First-principles data

Within HSE06+rVV10 on r2SCAN+rVV10 geometries, one V atom on free-standing monolayer 1H-MoS2 with O substituting both S atoms of one column (remark: the same calculation in r2SCAN+rVV10 missed its lab check) is found to have an energy at the penetration transition state, referenced to the free atom of 0.55 eV and a ΔETS for passing through the sheet (ref. adatom on pristine sheet) of 2.56 eV.
Within rev-vdW-DF2 on r2SCAN+rVV10 geometries, one Hf atom on free-standing monolayer 1T-PtSe2 with two Se vacancies, one in each face and as close as they can be (remark: the same calculation in r2SCAN+rVV10 missed its lab check) is found to have an energy at the penetration transition state, referenced to the free atom of -6.92 eV.
Within RPBE on r2SCAN+rVV10 geometries, one Ti adatom on free-standing monolayer 1T-PtSe2 with one Pt vacancy (remark: the same calculation in r2SCAN+rVV10 missed its lab check; may not be converged; the atom pulls one of the sheet's from its place) is found to have an energy at the penetration transition state, referenced to the free atom of -4.77 eV.
Within HSE06+rVV10 on r2SCAN+rVV10 geometries, Ti/1T-PtS2 monolayer with one upper-face S monovacancy (one Ti atom, no substrate) (remark: the same calculation in r2SCAN+rVV10 missed its lab check; the top is a crossing of two electronic states) is found to have an energy at the penetration transition state, referenced to the free atom of -3.44 eV.
Within rev-vdW-DF2 on r2SCAN+rVV10 geometries, one iridium atom on an unsupported 1H-WS2 monolayer with two neighbouring sulfur vacancies on the upper side (remark: the same calculation in r2SCAN+rVV10 missed its lab check; the highest hop lies on one face, not in the crossing) is found to have an energy at the penetration transition state, referenced to the free atom of -2.08 eV and a ΔETS for passing through the sheet (ref. adatom on pristine sheet) of 1.00 eV.
lone Rh atom on a substrate-free pristine 1T-ZrS2 single layer was studied in rev-vdW-DF2 on r2SCAN+rVV10 geometries (remark: the same calculation in r2SCAN+rVV10 missed its lab check; may not be converged), where its energy at the penetration transition state, referenced to the free atom equals -2.84 eV.
one W atom on free-standing pristine monolayer MoS2 in the 1H phase, under 2% biaxial tension was studied in RPBE on r2SCAN+rVV10 geometries (remark: the same calculation in r2SCAN+rVV10 missed its lab check), where its energy at the penetration transition state, referenced to the free atom equals -1.53 eV.
single Mg atom on Se-deficient freestanding monolayer InSe, one Se atom removed from the top surface was studied in RPBE on r2SCAN+rVV10 geometries (remark: the same calculation in r2SCAN+rVV10 missed its lab check), where its energy at the penetration transition state, referenced to the free atom equals 0.28 eV and its ΔETS for passing through the sheet (ref. adatom on pristine sheet) equals 0.24 eV.